RPBE gives the (100) surface of Ta6Ni8Be15 (Fm-3m) a RPBE ΔE_ads(*H) of -1.00 eV, a RPBE ΔE_ads(*N) of -3.32 eV and a hydrogen adsorption energy minus nitrogen adsorption energy calculated with the RPBE functional of 2.32 eV.
RPBE predicts that the (010) surface plane of palladium platinum boride Pd2PtB (Pnma, No. 62) (slab: large) has a RPBE ΔE_ads(*H) of -0.13 eV, a RPBE ΔE_ads(*S) of -0.71 eV and a hydrogen adsorption energy minus sulfur adsorption energy calculated with the RPBE functional of 0.58 eV.